Computed values

the reaction Ir(acac)3* → Ir(CH3C(O)CC(CH3)O)(acac)2* + H* on Ir(111) precovered with 3.7 CO per nm² (1.61 nm² cell, acac: acetylacetonate) was studied in optB88-vdW//rev-vdW-DF2 (remark: the same calculation in rev-vdW-DF2 missed its lab check on clean surfaces' barriers; any barrier to entering the layer is left out), where its transition-state energy relative to the gas-phase reactant equals -1.04 eV.
Within optB88-vdW//rev-vdW-DF2, RuOF4(ads) → RuF4(ads) + O(ads) on Ru(0001) at a CH3 precoverage of 5.9 nm⁻² (periodic surface cell of 1.02 square nanometres) (remark: the same calculation in rev-vdW-DF2 missed its lab check on clean surfaces' barriers; any barrier to entering the layer is left out) is found to have a transition-state energy relative to the gas-phase reactant of -4.49 eV.
Within r2SCAN+rVV10//rev-vdW-DF2, the reaction MoHCp(CO)3* → MoHCp(CO)2* + CO* on Mo(110) precovered with 9.1 CO per nm² (periodic surface cell of 1.75 square nanometres) (remark: the same calculation in rev-vdW-DF2 missed its lab check on clean surfaces' barriers; the saddle has no imaginary mode on a rigid slab; any barrier to entering the layer is left out) is found to have a transition-state energy relative to the gas-phase reactant of -4.53 eV.
Within optB88-vdW//rev-vdW-DF2, HCOOH(ads) → HCOO(ads) + H(ads) on Rh(211) at a CH2CHCH2 precoverage of 2.8 nm⁻² (periodic surface cell of 1.07 square nanometres) (remark: the same calculation in rev-vdW-DF2 missed its lab check on clean surfaces' barriers; any barrier to entering the layer is left out) is found to have a transition-state energy relative to the gas-phase reactant of -0.40 eV.